Computed values

Calculations on the HF···cyclo[NHSiH2NHSiH2] reactant complex leading to NH2SiH2NHSiH2F in the gas phase (singlet; second reactant: a molecular model of a silazane ring of two Si; surface modeled: silicon nitride) with PW6B95-D3(BJ)//ωB97X-D3(BJ) (remark: not checked against measurements; a structure keeps a stray imaginary mode) yield a H − H(separated reactants) at 298 K of -29.6 kJ mol⁻¹.
With PW6B95-D3(BJ)//ωB97X-D3(BJ), we obtain for the reactant complex of the gas-phase reaction Hf(CH3)2Cp2 + Si(O)(OSiH3)3 → Hf(CH2)(CH3)Cp2 + Si(OH)(OSiH3)3 (doublet; second reactant: a molecular model of a non-bridging oxygen, which is an Si-O radical; surface modeled: silica) (remark: not checked against measurements) a H − H(separated reactants) at 298 K of -51.9 kJ mol⁻¹.
Calculations on the reactant-side complex (gas-phase ligand exchange, MoBr4 + Si2H6 → MoHBr3 + SiH3SiH2Br) (triplet state) with PBE0-D3(BJ)//ωB97X-D3(BJ) (remark: not checked against measurements) yield a H − H(separated reactants) at 298 K of -15.3 kJ mol⁻¹.
With PW6B95-D3(BJ)//ωB97X-D3(BJ), we obtain for the reactant complex of the gas-phase reaction Hf(CH3O)(MeCp)2(CH3) + Si(OH)(NH2)3 → Hf(OSi(NH2)3)(CH3O)(MeCp)(CH3) + MeCpH (singlet; second reactant: a molecular model of a silanol on nitride; surface modeled: silicon nitride; MeCpH: 1-methylcyclopentadiene) (remark: not checked against measurements) a H − H(separated reactants) at 298 K of -34.6 kJ mol⁻¹.
With PW6B95-D3(BJ)//ωB97X-D3(BJ), we obtain for the product complex of the gas-phase silylation Ru(dmpd)2 + SiH4 → Ru(SiH3)(dmpd) + Hdmpd (singlet; Hdmpd: 2,4-dimethyl-1,3-pentadiene, dmpd: 2,4-dimethylpentadienyl) (remark: not checked against measurements) a H − H(separated reactants) at 298 K of -76.2 kJ mol⁻¹.
Calculations on the pre-reactive complex for the silylation reaction RhCl(CO)2 + SiH2Cl2 → Rh(SiHCl2)(CO)2 + HCl in the gas phase (singlet state) with PW6B95-D3(BJ)//ωB97X-D3(BJ) (remark: not checked against measurements) yield a H − H(separated reactants) at 298 K of -74.4 kJ mol⁻¹.
With PW6B95-D3(BJ)//ωB97X-D3(BJ), we obtain for an intermediate formed when NbCl5 undergoes gas-phase ligand exchange with AlH3 to yield NbHCl4 and AlH2Cl (2S+1 = 1, both reactant-side and product-side bonds present) (remark: not checked against measurements) a H − H(separated reactants) at 298 K of -133.7 kJ mol⁻¹.
With ωB97M-V//ωB97X-D3(BJ), we obtain for the reactant complex of the gas-phase abstraction TiCpCl3 + CH3 → TiCpCl2 + CH3Cl (spin multiplicity 2) (remark: not checked against measurements) a H − H(separated reactants) at 298 K of -5.5 kJ mol⁻¹.
Calculations on the reactant complex of the gas-phase protolysis MoH2Cp2 + HCOOH → MoH(HCOO)Cp2 + H2 (singlet state) with PW6B95-D3(BJ)//ωB97X-D3(BJ) (remark: not checked against measurements) yield a H − H(separated reactants) at 298 K of -37.5 kJ mol⁻¹.
With ωB97M-V//ωB97X-D3(BJ), we obtain for the prereaction complex for gas-phase formation of NiH(NH2)Cl2 from NiCl2 and NH3 by oxidative addition (OA) (triplet state) (remark: not checked against measurements) a H − H(separated reactants) at 298 K of -122.6 kJ mol⁻¹.
With r2SCAN-D4//ωB97X-D3(BJ), we obtain for the MoOF4···CH3OH reactant complex on the gas-phase addition pathway to Mo(CH3O)(OH)F4 (singlet state) (remark: not checked against measurements) a H − H(separated reactants) at 298 K of -34.5 kJ mol⁻¹.
With r2SCAN-D4//ωB97X-D3(BJ), we obtain for the pre-reaction complex of the gas-phase protolysis NbCl5 + (CH3)3CNH2 → Nb((CH3)3CNH)Cl4 + HCl (singlet state) (remark: not checked against measurements) a H − H(separated reactants) at 298 K of -109.3 kJ mol⁻¹.
With r2SCAN-D4//ωB97X-D3(BJ), we obtain for the reactant-side complex (gas-phase ligand exchange, MoO2Br2 + Al(C2H5)3 → MoO2(C2H5)Br + Al(C2H5)2Br) (singlet state) (remark: not checked against measurements) a H − H(separated reactants) at 298 K of -63.3 kJ mol⁻¹.
With PW6B95-D3(BJ)//ωB97X-D3(BJ), we obtain for the reactant complex of the gas-phase oxidative addition Pt(CH3)2 + SiH2Cl2 → Pt(SiH2Cl)(CH3)2Cl (singlet) (remark: not checked against measurements) a H − H(separated reactants) at 298 K of -91.2 kJ mol⁻¹.
Calculations on an intermediate formed when ScCl3 undergoes gas-phase ligand exchange with AlH3 to yield ScHCl2 and AlH2Cl (2S+1 = 1, both reactant-side and product-side bonds present) with PW6B95-D3(BJ)//ωB97X-D3(BJ) (remark: not checked against measurements) yield a H − H(separated reactants) at 298 K of -149.4 kJ mol⁻¹.
With r2SCAN-D4//ωB97X-D3(BJ), we obtain for the product complex of the gas-phase ligand exchange AlH(CH3)2 + SiH2Cl2 → Al(CH3)2Cl + SiH3Cl (singlet) (remark: not checked against measurements) a H − H(separated reactants) at 298 K of -112.5 kJ mol⁻¹.
Calculations on the product complex of the gas-phase protolysis Ni(acac)2 + HCl → Ni(acac)Cl + Hacac (triplet; Hacac: acetylacetone (enol), acac: acetylacetonate) with r2SCAN-D4//ωB97X-D3(BJ) (remark: not checked against measurements; a ground state's spin is unsure) yield a H − H(separated reactants) at 298 K of -61.2 kJ mol⁻¹.
Calculations on the pre-reactive complex for the silylation reaction ScCl3 + Si2H6 → Sc(SiH3)Cl2 + SiH3Cl in the gas phase (singlet state) with PBE0-D3(BJ)//ωB97X-D3(BJ) (remark: not checked against measurements) yield a H − H(separated reactants) at 298 K of -48.9 kJ mol⁻¹.
Calculations on the product complex for the gas-phase silylation reaction MoOF4 + SiH4 → MoO(SiH3)F3 + HF (singlet state) with r2SCAN-D4//ωB97X-D3(BJ) (remark: not checked against measurements) yield a H − H(separated reactants) at 298 K of 90.1 kJ mol⁻¹.
Calculations on the product complex of the gas-phase abstraction Cu(acac)2 + OH → Cu(CH3C(O)CHC(CH2)O)(acac) + H2O (triplet; acac: acetylacetonate) with PBE0-D3(BJ)//ωB97X-D3(BJ) (remark: not checked against measurements) yield a H − H(separated reactants) at 298 K of -127.3 kJ mol⁻¹.
Calculations on the product complex of the gas-phase reaction Hf(CH3O)(MeCp)2(CH3) + C6H5OH → Hf(OC6H5)(MeCp)2(CH3) + CH3OH (singlet; second reactant: a molecular model of a phenolic hydroxyl; surface modeled: an oxidised carbon mask, or a resist) with PBE0-D3(BJ)//ωB97X-D3(BJ) (remark: not checked against measurements) yield a H − H(separated reactants) at 298 K of -45.1 kJ mol⁻¹.
With r2SCAN-D4//ωB97X-D3(BJ), we obtain for the product complex of the gas-phase protolysis ScCp3 + HI → ScCp2I + CpH (singlet state) (remark: not checked against measurements) a H − H(separated reactants) at 298 K of -130.8 kJ mol⁻¹.
Calculations on the product complex for the gas-phase silylation reaction ZrF4 + SiH4 → Zr(SiH3)F3 + HF (singlet state) with PW6B95-D3(BJ)//ωB97X-D3(BJ) (remark: not checked against measurements) yield a H − H(separated reactants) at 298 K of 182.8 kJ mol⁻¹.
With r2SCAN-D4//ωB97X-D3(BJ), we obtain for the reactant complex of the gas-phase reaction Ru(chd)(CO)2 + C6H5OH → RuH(OC6H5)(chd)(CO)2 (singlet; second reactant: a molecular model of a phenolic hydroxyl; surface modeled: an oxidised carbon mask, or a resist; chd: 1,3-cyclohexadiene) (remark: not checked against measurements) a H − H(separated reactants) at 298 K of -72.8 kJ mol⁻¹.